DFT results

Within optB88-vdW, ZrSiC2 (R3m, No. 160) (remark: doubtful: it includes the strain energy of another functional's geometry) is found to have a formation energy of -0.08 eV per atom.